{"compound": "Cs4 F10 Zn3 (010)", "space_group": "No. 64", "system": "terminated by CsF over Zn", "method": "r2SCAN", "surface energy [J/m²]": 0.21}
{"compound": "Ba1 O8 P2 Pt1 (001)", "space_group": "No. 12", "system": "terminated by half a layer of Ba over O", "method": "r2SCAN", "surface energy [J/m²]": 0.89}
{"compound": "Ca1 Ga4 (101)", "space_group": "No. 139", "system": "terminated by half a layer of Ca over Ga", "method": "r2SCAN", "surface energy [J/m²]": 0.73}
{"compound": "Ir3 La1 (0001)", "space_group": "No. 166", "system": "terminated by half a layer of Ir over La", "method": "r2SCAN", "surface energy [J/m²]": 1.71}